Q: What does r²SCAN ΔSCF give for a substitutional zirconium impurity at the hafnium site complexed with a substitutional tin impurity at the hafnium site (Zr_Hf–Sn_Hf) in monoclinic HfO₂ (space group P2₁/c) (charge -2, atom: Zr with 7 O at 1.98 to 2.28 Å, part of the defect) (remark: such values missed their lab check, which had only other elements)?
A: The initial-state part of the Zr 3d shift (relative to Zr on Hf's site at charge 0) is -0.58 eV.